Crystal  Case  Method  Remark  Result
theta-aluminum(III) oxide  Mg_Al-Si_Al pair, charge +1, spin 1/2, on the Al site with 4 O at a mean 1.77 Å and the Al site with 6 O at a mean 1.93 Å, about C1 symmetry, nucleus: Si with 4 O at 1.62 to 1.67 Å, part of the defect, 4.38 Å from the atom with the most spin  HSE06 hybrid DFT  HSE06, which gave the structure, may spread the hole too far; the isotropic part lacks core polarization  Si-29 contact hyperfine constant 0.16 MHz; anisotropic HF interaction constant b for ²⁹Si (defined by A∥ = a + 2b) -0.22 MHz
t-phase ZrO₂ (P42/nmc) with 6.25% Ga (cation-site basis) and 1.56% compensating O vacancies (O-site basis)  lattice-matched to the polar phase's (001) plane under -3% biaxial strain, own minimum-energy orientation, cation disorder from a single Zr₃₀Ga₂O₆₃ SQS  DFT-LDA  the same calculation in r2SCAN+rVV10 missed its lab check  energy difference from the polar Pca2_1 film, E − E_film(Pca2_1) -56.4 meV per formula unit